Calculated properties

initially clean Si(100)-p(2×2) (asymmetric dimers) with 5.1 HF/nm² added, recoil ejection of F from the surface, fluorine at the very top of the slab, attached through 1 F–Si bond, recoiling perpendicularly outward, 0 K, 1.18 nm² cell | r2SCAN molecular dynamics (remark: this method missed its lab check on differences between elements' cohesive energies; from the kinematics of one elastic head-on hit from behind, so not a sputtering threshold) | minimum He ion energy to give the threshold recoil 13.3 eV | minimum Ne ion energy to give the threshold recoil 7.66 eV | minimum Ar ion energy to give the threshold recoil 8.76 eV | minimum Kr ion energy to give the threshold recoil 12.7 eV | minimum Xe ion energy to give the threshold recoil 17.3 eV | minimum electron energy to give the threshold recoil 62.5 keV
the product complex of the gas-phase reaction Hf(CH3O)(MeCp)2(CH3) + cyclo[NHSiH2NHSiH2] → Hf(cyclo[NSiH2NHSiH2])(MeCp)2(CH3) + CH3OH, singlet; second reactant: a molecular model of a silazane ring of two Si; surface modeled: silicon nitride | PBE0-D3(BJ)//ωB97X-D3(BJ) (remark: not checked against measurements; a structure keeps a stray imaginary mode) | enthalpy at 298 K relative to the separated reactants -4.4 kJ/mol
gas-phase reaction Al(EtCp)I2 → AlI2 + EtCp | CCSD(T)//PBE0-D3(BJ) (remark: not checked against measurements) | reaction enthalpy at 298 K 323.6 kJ/mol
unsupported 5-cation-layer (111) slab cleaved from ferroelectric o-Hf0.5Zr0.5O2 (Pca21), P along c, Hf and Zr ordered on alternate planes, adsorption of 1 × (F⁻ on the positive side, H⁺ on the negative side) per 45 Å² | one-shot HSE06 on r2SCAN+rVV10 orbitals and geometries (remark: not checked against measurements) | surface energy (mean of both faces, relative to the crystal and free HF at 0 K) 0.85 J/m² | energy relative to the bulk monoclinic (P21/c) phase and free HF at 0 K 307.5 meV per cation | energy of the crystal that it was cut from relative to the bulk monoclinic (P21/c) phase 66.1 meV per cation | energy change from the bare film (per pair of charges put on the faces, taking up HF, negative if favorable) -2.512 eV
gas-phase reaction MoCl4 + NH3 → MoCl3(NH2) + HCl | ωB97M(2)//PBE0-D3(BJ) (remark: not checked against measurements; the barrier from the reactants' complex may be much higher) | activation enthalpy at 298 K (one step, from separated reactants) 53.0 kJ/mol
a-InGaO (In:Ga = 3:1), In atom (bonded to 5 O; 3.60 Å from the defect) at an O vacancy holding two H (charge +2; as one H on metal and a hydroxyl; the missing O was bonded to 1 In and 2 Ga; nearest metals Ga at 1.7 Å, Ga at 2.2 Å, In at 2.4 Å, In at 3.2 Å and Ga at 3.4 Å) | r2SCAN (remark: such values missed their lab check, which had only other elements; a learned potential made the glass; includes a lasting rearrangement of the glass) | quadrupole coupling C_Q of ¹¹⁵In -148 MHz | field-gradient asymmetry η 0.89
amorphous multicomponent oxide with In, Ga and Zn cations in a mole ratio of 1:3:6, In atom (neighbours O at 2.06, 2.07, 2.10, 2.13 and 2.24 Å; nearest metal Zn at 3.20 Å; 5.04 Å from the defect) at an O vacancy (charge +1; the missing O was bonded to 2 Ga and 1 Zn; nearest metals Ga at 1.7 Å, Zn at 2.6 Å, Zn at 3.1 Å, Ga at 3.2 Å and Zn at 3.5 Å) | r2SCAN (remark: not checked against measurements; a learned potential made the glass; this method's Ga and In couplings were 30 to 70% too small in two measured radicals; the isotropic part lacks core polarization; this form is never the stable one in HSE06) | isotropic ¹¹⁵In hyperfine coupling 261 MHz | principal ¹¹⁵In hyperfine value (smallest in size) 256 MHz | principal ¹¹⁵In hyperfine value (middle in size) 257 MHz | principal ¹¹⁵In hyperfine value (largest in size) 271 MHz
near-interfacial silicon vacancy in a SiO2/Si0.75Ge0.25 heterostructure ((001) orientation, Si0.75Ge0.25 strained in plane to match silicon), 3.3 Å into Si0.75Ge0.25 from interface no. 2, site having 1 Ge and 3 Si atoms as bonding partners | HSE06 (remark: one site in one model; one charge is only metastable; a nearby site is lower; a lower state of another sort isn't counted; not converged with the cell's size; this method missed its lab check) | transition level above valence band of Si0.75Ge0.25 (+1/0) -0.30 eV | transition level below conduction band of Si0.75Ge0.25 (+1/0) 1.21 eV | transition level above valence band of amorphous SiO2 (+1/0) 4.10 eV | transition level below conduction band of amorphous SiO2 (+1/0) 3.37 eV
Al(N(CH3)2) adsorbed on Al-terminated θ-CuAl2(001) precovered with 13.7 O per nm², in-plane cell area 1.46 nm² | rev-vdW-DF2 (remark: the surface itself rearranges; the layer rearranges into a lower form than its reference; may include a further rebuilding of the surface) | shortest bond from adsorbate Al to surface Al 2.62 Å | Al-N bond length within the adsorbate 1.77 Å | C-N bond length within the adsorbate 1.45 Å
thermal ALD of Ir on Ir(111) from Ir(MeCp)(cod), then H2O, doses: 10 Pa for 2 s then 100 Pa for 10 s, with 5 s purges, cod: 1,5-cyclooctadiene | a mean-field microkinetic model on r2SCAN+rVV10//rev-vdW-DF2 (worse than guessing on published processes) (remark: this model missed its lab check; the model has no sink for the precursor's carbon, so any that stays limits growth; no growth of Ir, with solid C favoured; that may be false, as this functional puts deposition too far uphill; may be a numerical spike; a gap in growth may be false, as a full layer can jam in the model) | net Ir growth per cycle (400 °C) 0.00 atoms/nm²
gaseous HCOCl, name: formyl chloride | binary-encounter-Bethe (BEB) theory on Hartree-Fock orbitals with an ωB97M-V threshold (remark: not checked against measurements) | total electron-impact ionization cross section at 100 eV 6.10 Å² | total electron-impact ionization cross section at 200 eV 5.01 Å² | total electron-impact ionization cross section at 500 eV 3.02 Å² | total electron-impact ionization cross section at 1000 eV 1.85 Å²
gaseous B(SiH3)Cl2, name: dichloro(silyl)borane | binary-encounter-Bethe (BEB) theory on Hartree-Fock orbitals with an ωB97M-V threshold (remark: not checked against measurements) | total electron-impact ionization cross section at 12 eV 0.197 Å² | total electron-impact ionization cross section at 15 eV 1.33 Å² | total electron-impact ionization cross section at 20 eV 4.32 Å² | total electron-impact ionization cross section at 30 eV 8.43 Å² | total electron-impact ionization cross section at 50 eV 11.5 Å² | total electron-impact ionization cross section at 70 eV 11.9 Å²
alpha-Ga2O3 (space group R-3c), C on O's site | DD-RSH-CAM (remark: the host's gap may be too wide) | transition level above valence band (+4/+2) 3.58 eV | transition level below conduction band (+4/+2) 2.32 eV | transition level above valence band (+2/-1) 3.86 eV | transition level below conduction band (+2/-1) 2.04 eV | transition level above valence band (-1/-2) 4.87 eV | transition level below conduction band (-1/-2) 1.03 eV
H-terminated Ge(110) (apart from the reaction site), band of the antisymmetric C-H stretch of CH3 bonded to Si (2 modes per cell) at the reacting site after the step SiH3CH3(g) → SiH2CH3* + H* (at two bonded surface atoms (bare Ge and bare Ge)), in-plane cell area of 1.4 nm² | rev-vdW-DF2 (remark: not checked against measurements; the product may have lower forms) | infrared intensity (per cell, field normal to the surface) 2.1 km/mol
pair of neutral V and La atoms in vacuum, CM-frame energies, classical scattering off the repulsive wall of the lowest electronic state found | scalar-relativistic LDA (remark: not checked against measurements) | momentum-transfer cross section (at 100 eV) 4.22 Å² | momentum-transfer cross section (at 300 eV) 2.70 Å² | momentum-transfer cross section (at 1000 eV) 1.46 Å² | momentum-transfer cross section (at 3000 eV) 0.770 Å²
amorphous InGaZnO4 with a low mass density of 5.24 g cm⁻³, O atom (bonded to 1 In, 1 Ga and 1 Zn; 2.70 Å from the defect) at an O vacancy holding two H (charge +2; as one H on metal and a hydroxyl; the missing O was bonded to 2 Ga and 2 Zn; nearest metals Ga at 1.8 Å, Ga at 1.9 Å, Zn at 2.6 Å, Zn at 3.4 Å and Zn at 3.6 Å) | r2SCAN (remark: not checked against measurements; a learned potential made the glass; includes a lasting rearrangement of the glass; without the cell's charged background, about 0.2 eV higher per unit of positive charge; with the core hole its sign may differ) | initial-state O 1s binding-energy shift (relative to its element's mean in the defect-free film) 0.23 eV | initial-state O 1s binding-energy shift (relative to the same atom without the defect) -0.03 eV